Calculated properties

* K5Bi4 (C2/m, monoclinic): r²SCAN+rVV10 heat of formation -0.48 eV per atom
* InMo4O6 (P4/mbm, tetragonal): r2SCAN heat of formation -1.74 eV per atom
* Zr4CoCu3 (Pmm2, orthorhombic): r2SCAN heat of formation -0.17 eV per atom
* Cd2TeSe (P-4m2, tetragonal): r²SCAN+rVV10 heat of formation -0.61 eV per atom